Computed values

## hexagonal CdCuPr (space group #189)
r²SCAN results
reflection dip wavelength λ<sub>dip</sub>: 400 nm
dip reflectivity R<sub>dip</sub>: 44 %

## cubic ZnCu<sub>2</sub>Hf (space group #225)
r²SCAN results
reflection dip wavelength λ<sub>dip</sub>: 490 nm
dip reflectivity R<sub>dip</sub>: 30 %

## Ti2AgZn (space group P4/mmm)
r²SCAN results
reflection dip wavelength λ<sub>dip</sub>: 570 nm
dip reflectivity R<sub>dip</sub>: 50 %

## monoclinic ScYCa<sub>2</sub>Se<sub>4</sub> (space group #10)
r²SCAN results
reflection dip wavelength λ<sub>dip</sub>: 540 nm
dip reflectivity R<sub>dip</sub>: 6 %

## Ba4MgSn3O12 (space group Im-3m)
r²SCAN results
reflection dip wavelength λ<sub>dip</sub>: 700 nm
dip reflectivity R<sub>dip</sub>: 2 %

## tetragonal CuRhLa<sub>2</sub>As<sub>2</sub>O<sub>2</sub> (space group #115)
r²SCAN results
reflection dip wavelength λ<sub>dip</sub>: 730 nm
dip reflectivity R<sub>dip</sub>: 21 %

## CsPd2Bi (space group Pmmn)
r²SCAN+rVV10 results
reflection dip wavelength λ<sub>dip</sub>: 550 nm
dip reflectivity R<sub>dip</sub>: 35 %

## BaAg2In2 (space group I4/mmm)
r²SCAN results
reflection dip wavelength λ<sub>dip</sub>: 580 nm
dip reflectivity R<sub>dip</sub>: 58 %

## hexagonal IrScGe (space group #189)
r²SCAN results
reflection dip wavelength λ<sub>dip</sub>: 510 nm
dip reflectivity R<sub>dip</sub>: 39 %

## Sr2Al3Ge (space group Pmm2)
r²SCAN results
reflection dip wavelength λ<sub>dip</sub>: 480 nm
dip reflectivity R<sub>dip</sub>: 40 %

## Zr2Pt2Zn15 (space group R-3m)
r²SCAN results
reflection dip wavelength λ<sub>dip</sub>: 450 nm
dip reflectivity R<sub>dip</sub>: 43 %

## orthorhombic Cu<sub>2</sub>Ca<sub>2</sub>As<sub>3</sub> (space group #63)
r²SCAN results
reflection dip wavelength λ<sub>dip</sub>: 670 nm
dip reflectivity R<sub>dip</sub>: 22 %

## hexagonal GaSc<sub>6</sub>Sb<sub>2</sub> (space group #189)
r²SCAN results
reflection dip wavelength λ<sub>dip</sub>: 480 nm
dip reflectivity R<sub>dip</sub>: 36 %

## orthorhombic Zn<sub>5</sub>Ir<sub>6</sub>Ti (space group #71)
r²SCAN results
reflection dip wavelength λ<sub>dip</sub>: 740 nm
dip reflectivity R<sub>dip</sub>: 48 %

## monoclinic Zn<sub>2</sub>Cu<sub>3</sub> (space group #12)
r²SCAN results
reflection dip wavelength λ<sub>dip</sub>: 490 nm
dip reflectivity R<sub>dip</sub>: 40 %

## BaCa2Zn4 (space group Immm)
r²SCAN results
reflection dip wavelength λ<sub>dip</sub>: 740 nm
dip reflectivity R<sub>dip</sub>: 67 %